First-principles data

formula & theory & electron Schottky barrier [eV] \\
\hline
Sb(0001)/C(111) (diamond structure) & r2SCAN+rVV10 with HSE06 band edges & 3.92 \\